Calculated properties

We ran r²SCAN+rVV10 on a Te atom (bonded to 2 C) of gaseous diethyltellurium (TeEt2) (isolated molecule) and found that its d(Te–C) is 2.16 Å.